Computed values

With DFT (PBEsol), we obtain for a TeZn(110) slab (8.6-Å-thick slab) an electron affinity of 3.33 eV. Measurements on TeZn (zincblende, F-43m) find an electron affinity of 3.53 eV (300 K).